Computed values

r²SCAN gives Ag3Hg2In3Te4Se4 (P2) an energy of mixing from Ag3Hg2In3Te8 and Ag3Hg2In3Se8 in the P-4 structure of 11.71 meV/atom.